DFT results

Sc5TiIr6 (Immm) by DFT-r2SCAN → width of the hyperbolic region 0.00 eV, avg. Im ε_inter for λ from 800 to 2500 nm 36
Na4(AsO4)(OH) (Pnma) by r2SCAN + SOC → valence-band spin-splitting energy 0.00 meV, valence-band spin-splitting constant 0.00 eV Å, SOC-induced conduction-band spin splitting 0.00 meV, spin-splitting parameter α of the conduction band 0.00 eV Å
LaPt3AuB (P6/mmm) by DFT-r2SCAN → average Bader charge of La 1.73 e, average Bader charge of Pt -0.54 e, average Bader charge of Au -0.43 e, average Bader charge of B 0.33 e
ZnPdF4 (C2/c) by DFT-r2SCAN → shortest Zn–F bond length 2.00 Å, shortest Pd–F bond length 2.17 Å
Fe3Al (Fm-3m) by DFT-r2SCAN → wavelength of the reflectance dip 480 nm, reflectivity at the dip wavelength 49 %
K2NiP2O6 (R-3m) by r2SCAN+U → Ni NQCC (absolute value) 0.233 MHz, highest-frequency Ni NQR line 0.116 MHz, EFG tensor eigenvalue Vzz for P -1.03 ×10²¹ V/m², electric field gradient asymmetry η at the phosphorus nucleus 0.00, EFG tensor eigenvalue Vzz for O 9.13 ×10²¹ V/m², electric field gradient asymmetry η at the oxygen nucleus 0.26
ZrPd6Al5 (Cmmm) by DFT-r2SCAN → average atomic basin volume of zirconium from Bader analysis 12.6 Å3, average atomic basin volume of palladium from Bader analysis 21.6 Å3, average atomic basin volume of aluminum from Bader analysis 7.7 Å3
BaSr4Ti5O15 (P4/mmm) by DFT-r2SCAN → mean atomic volume 12.1 A^3/atom
GdCd2 (P6/mmm) by DFT-r2SCAN → saturation magnetisation μ_0M_s 1.22 T, degree of spin polarisation at the Fermi energy 26 %
Sr2Rh4Sb3As (P-4m2) by DFT-r2SCAN → mean atomic volume 21.4 A^3/atom
WCr3 (Fm-3m) by DFT-r2SCAN → W 5d orbital occupancy per atom 5.0, centre of gravity of the occupied W 5d states with respect to the Fermi energy -2.79 eV, Cr 3d orbital occupancy per atom 5.0, centre of gravity of the occupied Cr 3d states with respect to the Fermi energy -2.43 eV
YCu2Sb2 (Cmcm) by DFT-r2SCAN → Y 4d partial density of states at the Fermi level per eV per Y atom 0.31, Cu 3d partial density of states at the Fermi level per eV per Cu atom 0.064, Sb 5s partial density of states at the Fermi level per eV per Sb atom 0.026, Sb 5p partial density of states at the Fermi level per eV per Sb atom 0.22